compound  system  functional  remark  result
an adatom of Fe on free-standing monolayer h-BN  -  hybrid DFT (HSE06)  such sites, shapes and spins missed their lab check  overall spin moment when the charge is -1 3 Bohr magnetons; nearest-neighbor distance of the Fe atom (to B) in the -1 charge state 2.27 Å; net Bader charge of Fe in the -1 charge state -0.36 e
Q³ α-cristobalite SiO2(101) surface (4.9 SiOH nm⁻²)  band of the Hf-N stretch of N bonded to two C and Hf (mixed with the rock of CH3 bonded to N; symmetric N-C stretch of CH3 bonded to N; one mode per cell) at the reacting site after the step O-H* + HfCp(NMe2)3 → O-Hf(NMe2)3* + CpH, 1.6 nm² cell  DFT-PBEsol  not checked against measurements; the product may have lower forms; rough, from few k-points  infrared intensity per cell, sum of the two in-plane polarizations 17 km/mol